Computed values

| crystal | case | method | remark | isotropic value of the ⁶⁷Zn hyperfine A tensor [MHz] | ⁶⁷Zn HFC tensor principal value of least magnitude [MHz] | intermediate-magnitude principal value of the ⁶⁷Zn hyperfine tensor [MHz] | largest-magnitude ⁶⁷Zn A-tensor principal component [MHz] |
|---|---|---|---|---|---|---|---|
| amorphous Ga-Zn oxide (Ga:Zn = 1:5) | Zn atom (neighbours O at 1.93, 1.96, 2.00 and 2.03 Å; nearest metal Zn at 2.91 Å; 5.93 Å from the defect) at an O vacancy holding one H (charge 0; as H on metal; the missing O was bonded to 1 Ga and 2 Zn; nearest metals Ga at 1.6 Å, Zn at 2.1 Å, Zn at 2.9 Å, Zn at 3.1 Å and Zn at 3.5 Å) | r²SCAN | not checked against measurements; a learned potential made the glass; the isotropic part lacks core polarization; this form is never the stable one in HSE06 | 7.1 | 6.7 | 6.9 | 7.6 |
| a-InGaZnO4 at a low density of 4.75 g/cm³ | Zn atom (neighbours O at 1.98, 2.00, 2.02 and 2.02 Å; nearest metal Zn at 2.78 Å; 5.06 Å from the defect) at an O vacancy (charge +1; the missing O was bonded to 1 In, 1 Ga and 1 Zn; nearest metals In at 1.8 Å, Zn at 2.0 Å, Ga at 2.8 Å, In at 3.6 Å and Zn at 4.0 Å) | LAK on r²SCAN geometries | not checked against measurements; a learned potential made the glass; the isotropic part lacks core polarization; this form is never the stable one in HSE06 | 3.7 | 2.7 | 3.0 | 5.4 |
| gallium zinc oxide (amorphous, 1 Ga per 1 Zn) | Zn atom (neighbours O at 1.93, 2.10 and 2.11 Å; H at 1.58 Å; nearest metal Ga at 2.84 Å; 1.58 Å from the defect) at an O vacancy holding one H (charge 0; as H on metal; the missing O was bonded to 1 Ga and 2 Zn; nearest metals Zn at 1.5 Å, Zn at 2.1 Å, Ga at 2.7 Å, Ga at 3.0 Å and Ga at 3.4 Å) | LAK on r²SCAN geometries | not checked against measurements; a learned potential made the glass; the isotropic part lacks core polarization; this form is never the stable one in HSE06 | 6.9 | 6.7 | 6.7 | 7.5 |
| a-In–Ga–Zn–O with cation ratio In:Ga:Zn = 1:3:6 | Zn atom (neighbours O at 1.87 and 1.90 Å; nearest metal Zn at 2.90 Å; 1.74 Å from the defect) with the most spin in its sphere at an O vacancy (charge +1; the missing O was bonded to 1 Ga and 3 Zn; nearest metals Zn at 1.7 Å, Zn at 2.0 Å, Zn at 2.6 Å, Ga at 2.7 Å and Ga at 3.4 Å) | HSE06 on r²SCAN geometries | not checked against measurements; a learned potential made the glass; the isotropic part lacks core polarization; this form is never the stable one in HSE06 | 509 | 497 | 499 | 530 |
| gallium zinc oxide (amorphous, 1 Ga per 2 Zn) | Zn atom (neighbours O at 1.96, 1.98, 2.00 and 2.21 Å; nearest metal Ga at 2.88 Å; 2.46 Å from the defect) at an O vacancy (charge +1; the missing O was bonded to 2 Ga and 1 Zn; nearest metals Ga at 1.7 Å, Zn at 1.9 Å, Zn at 2.5 Å, Ga at 3.2 Å and Zn at 3.6 Å) | r²SCAN | not checked against measurements; a learned potential made the glass; the isotropic part lacks core polarization; this form is never the stable one in HSE06 | 11.3 | 9.5 | 10.0 | 14.2 |
| a-In–Ga–Zn–O with cation ratio In:Ga:Zn = 1:2:1 | Zn atom (neighbours O at 1.91, 1.97, 2.05 and 2.12 Å; nearest metal In at 3.04 Å; 2.04 Å from the defect) at an O vacancy (charge +1; the missing O was bonded to 2 Ga and 1 Zn; nearest metals Ga at 1.7 Å, Zn at 2.0 Å, Ga at 2.6 Å, Zn at 3.4 Å and Ga at 3.5 Å) | r²SCAN | not checked against measurements; a learned potential made the glass; the isotropic part lacks core polarization; this form is never the stable one in HSE06 | 7.5 | 3.4 | 7.2 | 11.9 |
| a-In–Ga–Zn–O with cation ratio In:Ga:Zn = 1:1:2 | Zn atom (neighbours O at 1.87, 1.91 and 1.96 Å; nearest metal Ga at 3.02 Å; 2.51 Å from the defect) at an O vacancy holding one H (charge 0; as H on metal; the missing O was bonded to 2 Ga and 1 Zn; nearest metals Ga at 1.9 Å, Zn at 2.5 Å, Ga at 2.7 Å, Zn at 3.1 Å and Zn at 3.2 Å) | HSE06 on r²SCAN geometries | not checked against measurements; a learned potential made the glass; the isotropic part lacks core polarization; this form is never the stable one in HSE06 | 22.1 | 18.9 | 20.3 | 27.1 |
| a-In–Ga–Zn–O with cation ratio In:Ga:Zn = 1:1:4 | Zn atom (neighbours O at 1.95, 1.96 and 1.97 Å; nearest metal Zn at 2.84 Å; 2.08 Å from the defect) with the most spin in its sphere at an O vacancy (charge +1; the missing O was bonded to 4 Zn; nearest metals Zn at 1.9 Å, Zn at 2.1 Å, Zn at 2.3 Å, Zn at 3.1 Å and In at 3.5 Å) | r²SCAN | not checked against measurements; a learned potential made the glass; the isotropic part lacks core polarization; this form is never the stable one in HSE06 | 236 | 227 | 227 | 254 |
| indium zinc oxide (amorphous, 1 In per 5 Zn) | Zn atom (neighbours O at 2.06, 2.07, 2.07, 2.11 and 2.23 Å; nearest metal Zn at 2.81 Å; 4.23 Å from the defect) at an O vacancy (charge +1; the missing O was bonded to 3 In; nearest metals In at 2.0 Å, In at 2.0 Å, In at 2.2 Å, Zn at 3.2 Å and Zn at 3.2 Å) | r²SCAN | not checked against measurements; a learned potential made the glass; it may ionize in a larger cell; the isotropic part lacks core polarization; this form is never the stable one in HSE06 | 9.2 | 8.4 | 8.8 | 10.3 |